Simulation summary

CaGa2Al2 (I4/mmm, no. 139)
functional: r2SCAN meta-GGA
number of 4s electrons per gallium atom in filled states: 1.1
Ga 4s-band center vs. E_F (occupied states): -7.32 eV
number of 4p electrons per gallium atom in filled states: 2.7
Ga 4p-band center vs. E_F (occupied states): -3.39 eV
number of 3p electrons per aluminum atom in filled states: 2.1
Al 3p-band center vs. E_F (occupied states): -4.20 eV

LiCa2LaTe4 (P2/m)
functional: r²SCAN+rVV10
number of 5d electrons per lanthanum atom in filled states: 1.9
number of 4f electrons per lanthanum atom in filled states: 0.2
DOS-weighted average of E − E_VBM over occupied La 4f states: -1.13 eV
number of 5s electrons per tellurium atom in filled states: 1.8
DOS-weighted average of E − E_VBM over occupied Te 5s states: -10.05 eV
number of 5p electrons per tellurium atom in filled states: 5.1

Ti2Ta4Nb (P-1)
functional: r2SCAN meta-GGA
number of 3d electrons per titanium atom in filled states: 2.8
Ti 3d-band center vs. E_F (occupied states): -1.26 eV
number of 5d electrons per tantalum atom in filled states: 4.1
Ta 5d-band center vs. E_F (occupied states): -1.71 eV
number of 4d electrons per niobium atom in filled states: 4.4
Nb 4d-band center vs. E_F (occupied states): -1.66 eV

InSb2Te4 (Cmcm, no. 63)
functional: r²SCAN+rVV10
number of 5s electrons per indium atom in filled states: 1.5
In 5s-band center vs. E_F (occupied states): -4.55 eV
number of 5p electrons per indium atom in filled states: 1.6
number of 5s electrons per antimony atom in filled states: 1.9
Sb 5s-band center vs. E_F (occupied states): -9.02 eV
number of 5p electrons per antimony atom in filled states: 2.8